Calculated properties

Task: estimate the r2SCAN+rVV10 result for the etch step (*Si)(*SiH)SiF2 + H2O(g) → (*SiH)SiF2(OH) + *SiH (H2O breaking the Si-Si back bond; once the site has reacted with 1 HF) on Si(110), with one H on each top Si atom (1.25 nm² cell).
Answer: Si-O distance at the transition state (a bond that the reaction forms) 1.86 Å, Si-H distance at the transition state (a bond that the reaction forms) 2.28 Å, oxygen–hydrogen separation in the transition state for the bond that breaks 1.01 angstrom and TS bond distance of the Si–Si bond cleaved in the reaction 3.20 angstrom

Q: What does r2SCAN+rVV10 give for the etch step (*O)Si(OH)3 + H2O(g) + H2O(g) → *OH + H2O(g) + Si(OH)4(g) (H2O breaking the last Si-O back bond, with a second H2O as the proton's relay; once the site has reacted with 1 H2O) on amorphous SiO2 with 4.1 OH per nm² (at a site where one Si atom starts bonded to O at 1.61, O at 1.62, O at 1.63, O at 1.64 Å, 1.45 nm² cell) (remark: one patch of a glass that a learned potential made; one site of one small amorphous model; the surface is metastable, as it has a lower form)?
A: The Si-O separation at the saddle point (bond formed in the reaction) is 1.73 angstrom, the O-H distance at the transition state (a bond that the reaction forms, shorter of two) is 1.16 Å, the O-H distance at the transition state (a bond that the reaction forms, longer of two) is 1.60 Å, the O-H distance at the transition state, a bond that the reaction breaks, shorter of two is 1.02 angstrom, the O–H distance at the saddle point, longer of two bonds broken by the reaction is 1.23 angstrom and the interatomic Si-O distance in the activated complex (bond cleaved by the reaction) is 2.03 angstrom.